compound	symmetry	theory	result
ordered CsHg$_{0.5}$Zn$_{0.5}$F$_{3}$	R-3m	r2SCAN	theoretical least direct gap 2.17 eV
ScMn2Fe4Ga6	Immm	r2SCAN	net magnetic moment 1.00 μB per atom
PtBaKAs	Pnma	r2SCAN+rVV10	volume 26.7 Å³ per atom
pyrochlore V$_{2}$Lu$_{2}$O$_{7}$	-	HSE06	volume 11.0 Å³ per atom
ScBeYO$_{4}$	Pnma	r2SCAN	formation energy -3.56 eV per atom
PdAgCs$_{2}$Br$_{5}$	P4/mmm	r2SCAN+rVV10	formation energy -1.18 eV per atom
InRh$_{2}$Ti$_{2}$	P4/mbm	r2SCAN	net magnetic moment 0.00 μB per atom
IrCoFe$_{2}$	P4/mmm	r2SCAN+rVV10	largest atomic moment 3.31 μB; magnetisation 1.19 T; size of the spin polarisation at Fermi level 0.0 %; lead of parallel spins over the best other order -14 meV per magnetic atom